Computed values

Q: What does rev-vdW-DF2 give for solid Si2Br6 (molecular crystal, space group C2/m, 1 formula unit per primitive cell) (remark: this method missed its lab check on differences between like compounds; probably too high, as the crystal has no thermal expansion or disorder)?
A: The sublimation entropy at 298 K and 1 bar is 181 J/(mol K).

Task: estimate the detailed balance with unit sticking on RPBE//rev-vdW-DF2 result for CH₂NH on the Si-terminated PtSi(011) surface (axes b < a < c) (remark: the same calculation in rev-vdW-DF2 missed its lab check on binding energies).
Answer: log10 of the desorption rate constant in s⁻¹ (200 °C) 2.4, log10 of the desorption rate constant in s⁻¹ (300 °C) 4.9 and log10 of the desorption rate constant in s⁻¹ (400 °C) 6.7

Q: What does LAK on r²SCAN geometries give for an O atom (bonded to 2 Ga and 1 Zn; 1.91 Å from the defect) at interstitial H (charge -1; as a hydroxyl; nearest metals Ga at 2.5 Å, Ga at 2.5 Å, Zn at 2.9 Å, Ga at 3.0 Å and Ga at 3.2 Å) in amorphous Ga-Zn mixed oxide with a molar Ga-to-Zn ratio of 2:1 (remark: such values missed their lab check; a learned potential made the glass; metals trap two of the electrons, and in HSE06 such forms are almost never as stable as charge +1; includes a lasting rearrangement of the glass)?
A: The quadrupole coupling C_Q of ¹⁷O is 3.60 MHz.

Task: estimate the r²SCAN+rVV10 result for Cl atom adsorbed on bare MgO(100) (at an adsorbate coverage of 0.71 per square nanometre).
Answer: deformation energy of the surface 0.24 eV, interaction energy of the deformed adsorbate and surface -1.75 eV, nonlocal dispersion term of the adsorption energy -0.11 eV, zero-point energy change on adsorption 0.02 eV and highest harmonic wavenumber of the adsorbate 194 cm-1

Q: What does r²SCAN+rVV10 give for rock salt Al0.83Sc0.17N with Lu on 4.17% of the cation sites (stress-free, one quasi-random Al38Sc8Lu2N48 cell)?
A: The mean Bader charge of Al is 2.53 e, the mean Bader charge of Sc is 1.89 e, the mean Bader charge of Lu is 1.94 e and the mean Bader charge of N is -2.40 e.

Task: estimate the scalar-relativistic PBE0 result for an isolated neutral Mg–In atom pair (ΔE = E_pair − ΣE_atom, lowest electronic state identified) (remark: not checked against measurements).
Answer: interaction energy (0.5 Å apart) 1125.3 eV, interaction energy (0.6 Å apart) 644.4 eV, interaction energy (0.7 Å apart) 396.5 eV, interaction energy (0.8 Å apart) 256.5 eV, interaction energy (0.9 Å apart) 164.0 eV and interaction energy (1 Å apart) 103.5 eV

Q: What does CCSD(T)//PBE0-D3(BJ) give for the gas-phase reaction HfCl3(NEtMe) → HfHCl3 + MeN=CHMe (remark: not checked against measurements)?
A: The reaction enthalpy at 298 K is 217.1 kJ/mol.

Task: estimate the transition-state theory on HSE06-D3(BJ)//r²SCAN+rVV10 result for the reaction SiH2(g) + CH3* → CH2(SiH3)* (insertion in a surface bond) at a surface C atom at a step's edge on 4H-SiC(0001) with bilayer-height steps and H termination away from the reaction site (next to an H-covered C atom, in-plane cell area 2.62 nm²) (remark: not checked against measurements; a structure isn't fully relaxed).
Answer: log10 of the rate of crossing the barrier in s⁻¹ (from the gas at 1 Torr, per free site, 1100 °C) 1.1, log10 of the rate of crossing the barrier in s⁻¹ (from the gas at 1 Torr, per free site, 1350 °C) 1.4 and log10 of the rate of crossing the barrier in s⁻¹ (from the gas at 1 Torr, per free site, 1600 °C) 1.7

Task: estimate the DFT-PBEsol result for vacancy-mediated B diffusion on the Ga sublattice in hexagonal gallium(III) nitride (path: the lowest for long-range travel, charge -3) (remark: a rival form or path lies close; not checked against measurements).
Answer: migration volume (positive if pressure raises the barrier) 6.8 Å³, slope of the migration barrier with tensile biaxial strain in the (001) plane -163 meV/%, slope of the migration barrier with tensile strain under uniaxial stress along [100] (minimum over orientations) -96 meV/% and slope of the migration barrier with tensile strain under uniaxial stress along [100] (maximum over orientations) -13 meV/%

Q: What does scalar-relativistic Hartree-Fock give for an isolated neutral Nb–Au atom pair (lowest-energy electronic solution found, head-on encounter, energy as E_CM) (remark: not checked against measurements)?
A: The distance of closest approach (at 1 eV) is 2.180 Å, the distance of closest approach (at 3 eV) is 2.020 Å, the distance of closest approach (at 10 eV) is 1.764 Å, the distance of closest approach (at 30 eV) is 1.491 Å, the distance of closest approach (at 100 eV) is 1.207 Å and the distance of closest approach (at 300 eV) is 0.969 Å.

Q: What does PBE0-D3(BJ) give for the gas-phase reaction LaCp3(NMe3) → LaCp3 + NMe3 (remark: not checked against measurements)?
A: The bond dissociation enthalpy at 298 K is 71.2 kJ/mol and the reaction entropy at 298 K and 1 bar is 172 J/(mol K).

Q: What does LAK on r²SCAN geometries give for an In atom (bonded to 5 O at 2.05 to 2.25 Å) in amorphous In-Ga-Zn oxide (In:Ga:Zn = 1:3:2) (defect-free, quenched sample 5) (remark: such values missed their lab check, which had only other elements; a learned potential made the glass; the sign means little, as η is near 1)?
A: The quadrupole coupling C_Q of ¹¹⁵In is -248 MHz.

Task: estimate the r²SCAN-D4//ωB97X-D3(BJ) result for the gas-phase dissociative electron attachment e⁻ + BH2(NHtBu) → BH(NHtBu)⁻ + H (remark: not checked against measurements).
Answer: thermochemical threshold energy at 0 K 4.46 eV

Q: What does CCSD(T)//ωB97X-D3(BJ) give for gaseous ScEtCl2 (name: dichloro(ethyl)scandium) (remark: not checked against measurements)?
A: The vertical ionization energy is 9.36 eV, the adiabatic ionization energy is 8.50 eV, the vertical electron affinity is 0.65 eV, the adiabatic electron affinity (the anion is rearranged) is 1.08 eV and the anion vertical detachment energy (the anion is rearranged) is 1.51 eV.

Q: What does DFT (r2SCAN) give for (0001) intrinsic stacking fault of type I2 with an H interstitial in aluminium nitride (AlN) [P6₃mc, hexagonal] (in the q = +1 charge state)?
A: The Bader charge of H (on the lowest site in the fault) is 0.39 e, the distance from H to its nearest atom (on the lowest site in the fault) is 1.036 Å, the Bader charge of H (far from the fault) is 0.22 e and the distance from H to its nearest atom (far from the fault) is 1.008 Å.

Task: estimate the B2GP-PLYP-D3(BJ)//ωB97X-D3(BJ) result for the gas-phase bond fission of CrOF₄ yielding CrF₄ + O (remark: not checked against measurements; the double hybrid and the other functionals disagree).
Answer: bond dissociation energy at 0 K 3.28 eV